We ran LAK ΔSCF on r²SCAN geometries on an O atom (neighbours Ga at 1.92 Å (which has 4 O), In at 2.16 Å (5 O), In at 2.26 Å (5 O), In at 2.49 Å (5 O); 2.73 Å from the defect) at an O vacancy holding one H (charge +1; as H on metal; the missing O was bonded to 2 In, 1 Ga and 1 Zn; nearest metals Ga at 2.0 Å, In at 2.0 Å, In at 2.5 Å, Zn at 2.8 Å and Zn at 3.5 Å) in amorphous InGaZnO4 of low density (4.75 g/cm³) (remark: not checked against measurements; a learned potential made the glass; without the cell's charged background, about 0.2 eV higher per unit of positive charge) and found that its O 1s BE shift vs. mean O BE of the defect-free film is 0.78 eV.